First-principles data

crystal; functional; remark; result
N2O* → NO* + N* on Rh(111); harmonic transition-state theory on RPBE//rev-vdW-DF2; the reactant is unbound in this method, so this means little; "log₁₀ of the forward rate constant k_f (s⁻¹) at 200 °C 8.9; log₁₀ of the forward rate constant k_f (s⁻¹) at 300 °C 9.6; log₁₀ of the forward rate constant k_f (s⁻¹) at 400 °C 10.0"
gas-phase reaction GeCl3(NHtBu) → GeCl3 + NHtBu; a collision-limit estimate on ωB97M-V//PBE0-D3(BJ); not checked against measurements; "upper bound on log10(k∞/s⁻¹) at 200 °C -16.1; upper bound on log10(k∞/s⁻¹) at 300 °C -9.8; upper bound on log10(k∞/s⁻¹) at 400 °C -5.3"
the gas-phase oxidative addition RhCl(CO) + CH3OH → RhH(CH3O)Cl(CO); PBE0-D3(BJ)//ωB97X-D3(BJ); the same calculation in ωB97M-V missed its lab check on activation energies; activation enthalpy ΔH‡ at 298 K for the singlet pathway from isolated reactants 33.4 kJ/mol
Ni/Si-terminated NiSi(111) with adsorbed H2O; rev-vdW-DF2; -; "d(O_ads–Si_surf), shortest 1.99 Å; O–H bond length in the adsorbate 0.99 Å"